{"formula": "PbCdSn2Te2Se2", "sg": "Pmmm", "xc": "mBEEF", "remark": "doubtful: the cell and its end members may not have kept one structure", "energy of mixing from PbCdSn2Se4 and PbCdSn2Te4 in the Pmmm structure [meV/atom]": 31.87}